amorphous InGaZnO4, Ga atom (bonded to 5 O; 3.75 Å from the defect) at an O vacancy (charge +2; the missing O was bonded to 1 In, 1 Ga and 1 Zn; nearest metals In at 1.7 Å, Zn at 2.1 Å, Zn at 3.0 Å, Ga at 3.1 Å and Ga at 3.4 Å); r2SCAN (remark: not checked against measurements; a learned potential made the glass; includes a lasting rearrangement of the glass; without the cell's charged background, about 0.2 eV higher per unit of positive charge; with the core hole its sign may differ); initial-state Ga 1s core-level binding energy shift relative to the Ga average in the defect-free film 0.31 eV; Ga 1s binding energy shift without final-state effects, relative to the same atom in the absence of the defect -0.17 eV